CdI2-type rhodium ditelluride
functional: PBE
remark: without LO-TO splitting
highest zone-center phonon frequency: 180 cm⁻¹

K₄InTaCl₁₂ [R3̄m]
functional: PET-MAD-S 1.6 (machine-learned potential)
formation energy: -1.88 eV per atom

Ca₂PbP₂ [P4̄m2]
functional: MACE-MPA-0 (machine-learned potential)
remark: doubtful: the cell is unstable against strain in DFT
elastic constant C11: 79.63 GPa
elastic constant C12: 37.89 GPa
elastic constant C13: 29.42 GPa
elastic constant C33: 85.18 GPa
elastic constant C44: -3.76 GPa

SrSc₂SnO₆ [R32]
functional: PBEsol
mean electron effective mass: 0.39 electron masses

Ta₂NbN₃ [Cm]
functional: PBE
volume: 11.0 Å³ per atom

SrCaTiSnO₆ [Pmmm], at p = 5 GPa
functional: PET-OMAD-S+D3(BJ) (machine-learned potential)
volume: 11.8 Å³ per atom

WVO4 [Pmn21]
functional: BLYP
density of states within about 0.4 eV of the Fermi level: 0.450 states/eV per atom
spin polarisation near the Fermi level: 36.38 %
largest spin moment on one atom: 1.210 μB

Fe₄Co₃Pt [P4/mmm], ε_biax = +2% in the (100) plane
functional: EAM (force field)
energy relative to the unstrained cell: 4.981 meV/atom
mean in-plane stress, positive in tension: 3.542 GPa

WSSe, sheet
functional: PBEsol
lowest optical phonon at the zone centre (negative if imaginary): 202.5 cm⁻¹

double perovskite La₂CrFeO₆ [R3̄], uniaxial strain ε = -1% along [0001]
functional: AM05
remark: not the ground state
theoretical band gap: 0.00 eV

BiSbSe₂Te, two-dimensional (2D) nanosheet, +4% uniaxial strain along the shortest lattice vector, other dimensions fixed
functional: PBEsol
electron affinity: 5.05 eV

BaSrHfSnO₆ [P4₂/mmc], ε_biax = -4.5% in the (001) plane
functional: PBEsol
volume: 13.0 Å³ per atom